Simulation summary

Sr2SiO4 (space group Fddd) | DFT (r2SCAN) | energy of formation: -3.2 eV per atom [experiment: Sr2SiO4 (orthorhombic, Pnma): formation enthalpy -2305 kJ/mol, or -3.413 eV/atom (298 K)]
CuSrO6I (space group P312), uniaxially strained by +0.75% along [1-100] | DFT (r2SCAN) | volume: 14 Å³ per atom